Simulation summary

Q: What does r2SCAN ΔSCF on r2SCAN+rVV10 geometries give for a surface Hf atom (bonded to 6 O, and to O of the adsorbate; 1.4 Å below the adsorbate-free surface's top heavy atom) beside intact adsorbed MoO2Cl2 on bare (-111) surface of monoclinic HfO2 (coverage 0.76 per nm²) (remark: its lab check passed, but had no case like this; its calibration, in a metal, may not carry over; less sure for a transition metal in a compound)?
A: The core-level Hf 4f7/2 binding energy (from the vacuum level of the adsorbate-free surface, calibrated to one measured line) is 21.51 eV.